Simulation summary

half-Heusler hafnium nickel tin, uniaxially strained by -3% along [111]
functional: optB88-vdW
strain energy per atom: 9.501 meV atom⁻¹
stress along the uniaxial loading direction (positive for tension): -5.405 GPa

LiC6 in P6/mmm
functional: PBE
DOS within ~0.2 eV of EF: 0.170 states/eV per atom